First-principles data

According to PBEsol+SOC, Ir5Al (#123) (in the unit cell of Au5Al) has a D(E) averaged from about 0.2 eV below to about 0.2 eV above E_F of 1.320 states/eV per atom.

At the rVV10 level, YSn2 (#63) shows a D(E) averaged from about 0.2 eV below to about 0.2 eV above E_F of 0.454 states/eV per atom.

According to GGA-PBEsol, Mg4In3Sn (#123) (remark: doubtful) has a D(E) averaged from about 0.2 eV below to about 0.2 eV above E_F of 0.412 states/eV per atom.

According to r²SCAN, Mn2Mo3Pt2Ni3 (#123) ((110) biaxial strain, ε = -2%) (remark: doubtful) has a D(E) averaged from about 0.2 eV below to about 0.2 eV above E_F of 0.746 states/eV per atom, a spin polarisation of the electronic states near the Fermi level of -5.23 %, a largest local spin magnetic moment μ_spin of 3.865 Bohr magnetons and an average in-plane normal stress (+ tensile, − compressive) of -6.061 GPa.

At the TM level, TaNiGa2 (P4/mmm) shows a D(E) averaged from about 0.2 eV below to about 0.2 eV above E_F of 0.506 states/eV per atom.

According to r²SCAN, Ti3Ga2 (#127) has a D(E) averaged from about 0.2 eV below to about 0.2 eV above E_F of 1.167 states/eV per atom.

According to M11-L, HgAsSb (#129) has a D(E) averaged from about 0.2 eV below to about 0.2 eV above E_F of 0.437 states/eV per atom.

According to r2SCAN+rVV10, Pb2SiGe2 (#8) (+2% strain applied along the [100] axis) (remark: doubtful: the k-mesh, or the interpolation on it, may be too coarse) has a D(E) averaged from about 0.2 eV below to about 0.2 eV above E_F of 0.152 states/eV per atom.

At the HSE06 level, Ta3Mo5 (Imm2) shows a D(E) averaged from about 0.2 eV below to about 0.2 eV above E_F of 0.404 states/eV per atom.

At the GGA-PBEsol level, Hg3Ag (#25) shows a D(E) averaged from about 0.2 eV below to about 0.2 eV above E_F of 0.274 states/eV per atom, an average band velocity magnitude at E_F of 11.02 10⁵ m/s, a modulus of rigidity (Hill average) of 5.06 GPa, a polycrystalline Young's modulus (Hill) of 14.73 GPa, a Hill-averaged Poisson ratio of 0.455 and a polycrystalline longitudinal sound velocity of 2.072 km s⁻¹.

According to r2SCAN+D3(BJ), PbLi4P2 (#65) has a D(E) averaged from about 0.2 eV below to about 0.2 eV above E_F of 0.366 states/eV per atom.

According to SCAN, Y5P4Sb (#166) ((10-10) biaxial strain, ε = -4.5%) has a D(E) averaged from about 0.2 eV below to about 0.2 eV above E_F of 0.149 states/eV per atom.

At the AM05 level, Pd3Ag2 (#123) ((001) biaxial strain, ε = +1%) shows a D(E) averaged from about 0.2 eV below to about 0.2 eV above E_F of 0.875 states/eV per atom.

At the r²SCAN level, Pt4CoAl5 (P4/mmm) (on the lattice of Rh4CoAl5) shows a D(E) averaged from about 0.2 eV below to about 0.2 eV above E_F of 0.298 states/eV per atom, a spin polarisation of the electronic states near the Fermi level of 9.01 % and a largest local spin magnetic moment μ_spin of 0.963 Bohr magnetons.

At the PBEsol+SOC level, UMn2Ge2 (I4/mmm) shows a D(E) averaged from about 0.2 eV below to about 0.2 eV above E_F of 1.703 states/eV per atom and a largest local spin magnetic moment μ_spin of 1.878 Bohr magnetons.

At the revTPSS level, AgSO4 (#82) (remark: doubtful: a missing or small moment may come from starting with too little spin, or none) shows a D(E) averaged from about 0.2 eV below to about 0.2 eV above E_F of 0.614 states/eV per atom.

At the GGA-PBEsol level, Ba2IrAu (#160) shows a D(E) averaged from about 0.2 eV below to about 0.2 eV above E_F of 0.663 states/eV per atom and an average band velocity magnitude at E_F of 2.397 10⁵ m/s.

At the TPSS level, Ta2WN3 (#174) shows a D(E) averaged from about 0.2 eV below to about 0.2 eV above E_F of 0.387 states/eV per atom.

At the GGA-PBEsol level, V2CoNiSi2 (#115) ((001) biaxial strain, ε = +0.5%) shows a D(E) averaged from about 0.2 eV below to about 0.2 eV above E_F of 1.080 states/eV per atom, a largest local spin magnetic moment μ_spin of 0.166 Bohr magnetons, a strain energy per atom of 0.632 meV/atom and an average in-plane normal stress (+ tensile, − compressive) of 1.620 GPa.

At the LDA level, NiAl2 (#12) ((100) biaxial strain, ε = -0.75%) shows a D(E) averaged from about 0.2 eV below to about 0.2 eV above E_F of 0.419 states/eV per atom, a strain energy per atom of 1.125 meV/atom and an average in-plane normal stress (+ tensile, − compressive) of -1.762 GPa.

At the LDA level, Hf6CoGa2 (#189) shows a D(E) averaged from about 0.2 eV below to about 0.2 eV above E_F of 1.075 states/eV per atom.

At the r²SCAN level, In5N2Sb3 (Cm) shows a D(E) averaged from about 0.2 eV below to about 0.2 eV above E_F of 0.123 states/eV per atom.

At the GGA-PBEsol level, luzonite (Cu3AsS4) ((100) biaxial strain, ε = +2.4%) shows a D(E) averaged from about 0.2 eV below to about 0.2 eV above E_F of 0.194 states/eV per atom, a strain energy per atom of 5.717 meV/atom and an average in-plane normal stress (+ tensile, − compressive) of 2.176 GPa.

According to r²SCAN, Ti3MoCo2Si3 (#38) ((001) biaxial strain, ε = -1%) has a D(E) averaged from about 0.2 eV below to about 0.2 eV above E_F of 0.527 states/eV per atom, a strain energy per atom of 3.044 meV/atom and an average in-plane normal stress (+ tensile, − compressive) of -3.711 GPa.

According to r2SCAN+D3(BJ), Hf2TaS5Te (#156) ((0001) biaxial strain, ε = +0.8%) has a D(E) averaged from about 0.2 eV below to about 0.2 eV above E_F of 0.357 states/eV per atom, a strain energy per atom of 1.518 meV/atom and an average in-plane normal stress (+ tensile, − compressive) of 1.193 GPa.

At the GAM level, KCaSn2O6 (#65) shows a D(E) averaged from about 0.2 eV below to about 0.2 eV above E_F of 0.712 states/eV per atom.

According to GGA-PBEsol, NbMo4 (#12) has a D(E) averaged from about 0.2 eV below to about 0.2 eV above E_F of 0.525 states/eV per atom.

According to r²SCAN, Fe4PtPd3 (#123) (in the unit cell of Fe4CoPd3) has a D(E) averaged from about 0.2 eV below to about 0.2 eV above E_F of 0.667 states/eV per atom, a spin polarisation of the electronic states near the Fermi level of -67.43 % and a largest local spin magnetic moment μ_spin of 3.250 Bohr magnetons.

At the GGA-PBEsol level, Re3Fe2Ni2 (#44) (pressurized to 15 GPa) shows a D(E) averaged from about 0.2 eV below to about 0.2 eV above E_F of 0.865 states/eV per atom, a spin polarisation of the electronic states near the Fermi level of -13.53 % and a largest local spin magnetic moment μ_spin of 1.919 Bohr magnetons.

According to HSEsol, Cu2ZnSi2 (C2/m) (-2% biaxial strain in the (001) plane) has a D(E) averaged from about 0.2 eV below to about 0.2 eV above E_F of 0.212 states/eV per atom and an average in-plane normal stress (+ tensile, − compressive) of -4.203 GPa.

At the SCAN+rVV10 level, LuMn2Si2 (I4/mmm) shows a D(E) averaged from about 0.2 eV below to about 0.2 eV above E_F of 0.527 states/eV per atom, a spin polarisation of the electronic states near the Fermi level of -29.87 % and a largest local spin magnetic moment μ_spin of 2.443 Bohr magnetons.

At the HSE06 level, MgHfNi4 (#216) shows a D(E) averaged from about 0.2 eV below to about 0.2 eV above E_F of 0.501 states/eV per atom, a modulus of rigidity (Hill average) of 70.39 GPa, a polycrystalline Young's modulus (Hill) of 184.9 GPa, an elastic constant C11 of 236.1 GPa, an elastic constant C12 of 130.0 GPa and an elastic constant C44 of 85.10 GPa.